boron interstitial at the coincident-site interface joining Al3Sc(111) to the N-terminated WC-type TaN(0001) face, Γ = 1/0.87 atoms/nm², 1:4 interface supercell, twisted by 0°, TaN lattice strained -1.6% and -1.6%
functional: DFT-PBEsol
remark: not checked against measurements; an idealized interface, with no sites tried inside the TaN
segregation energy for the energetically preferred site, interstitial solute in bulk Al3Sc as reference (negative = stable segregation): -0.01 eV

interstitial N at the coincidence interface of Al3Sc(111) with N-terminated wurtzite AlN(000-1), Γ = 1/1.16 atoms/nm², 4:13 interface supercell, twisted by 13.9°, AlN lattice strained 3.2% and 3.2%
functional: DFT (r2SCAN)
remark: not checked against measurements; an idealized interface, with no sites tried inside the AlN
segregation energy for the energetically preferred site, interstitial solute in bulk Al3Sc as reference (negative = stable segregation): -1.56 eV